{"compound": "(10-12)-oriented trigonal Ba3TeS2 surface", "space_group": "P-3m1", "system": "outermost layer Ba3TeS2, subsurface Ba3TeS2", "method": "r²SCAN+rVV10", "surface energy [J/m^2]": 0.42}